| compound | system | theory | remark | total magnetization of the cell [Bohr magnetons] | largest on-site spin moment [Bohr magnetons] |
|---|---|---|---|---|---|
| 2H-Si | substitutional Cd (CdSi), 1 in 48 | r2SCAN+rVV10 | doubtful: the moment doesn't fit the electron count, so bands are partly filled on this k-mesh | 1.358 | 0.102 |